MnCu2Zn6 (C2/m)
functional: r²SCAN+rVV10
remark: not the ground state
average DOS within approximately ±0.2 eV of the Fermi level: 0.328 states/eV per atom
electron spin polarization in an energy window around EF: -27.91 %
largest local spin magnetic moment μ_spin: 3.863 μ_B

MgV5Ru6, (001) slab, about 13 Å thick ({110} on the underlying cubic axes), with Os for the outermost Ru
functional: r²SCAN
average DOS within approximately ±0.2 eV of the Fermi level: 0.723 states/eV per atom

YTi2Co2 (I4/mmm), (100) surface, 16.4 Å film
functional: HSE
average DOS within approximately ±0.2 eV of the Fermi level: 0.634 states/eV per atom

RuCo3 (P-6m2), (11-20) surface, 7.7 Å film
functional: GGA-PBEsol
average DOS within approximately ±0.2 eV of the Fermi level: 1.272 states/eV per atom
electron spin polarization in an energy window around EF: -27.57 %
largest local spin magnetic moment μ_spin: 1.896 μ_B